{"compound": "Y3C4", "space_group": "P4/mnc", "system": "at 600 K", "method": "r²SCAN", "remark": "metallic, and in good metals electrons carry most of the heat; the lattice part leaves out scattering by electrons, so may be too high", "a-axis κph within one 100 nm crystallite [W m⁻¹ K⁻¹]": 1.7, "lattice thermal conductivity along the b axis within a single 100 nm grain [W m⁻¹ K⁻¹]": 1.7, "lattice thermal conductivity κL of an individual 100 nm crystallite along the c axis [W m⁻¹ K⁻¹]": 1.3}
{"compound": "Rh3GdC", "space_group": "Pm-3m", "method": "r²SCAN", "single-axis rms displacement u_rms (Gd, 0 K) [Å]": 0.032, "single-axis rms displacement u_rms (Rh, 0 K) [Å]": 0.037, "single-axis rms displacement u_rms (C, 0 K) [Å]": 0.060}